| Compound | Case | Theory | Remark | Energy difference from the polar Pca2_1 film, E − E$_{film}$(Pca2_1) [meV per formula unit] |
|---|---|---|---|---|
| Ce-substituted Pca2₁ HfO$_2$, 6.25% of cation sites | clamped to the polar phase's (111) plane at +2% biaxial strain, in its own lowest orientation, one quasi-random Hf30Ce2O64 cell | DFT-LDA | not checked against measurements | 0.0 |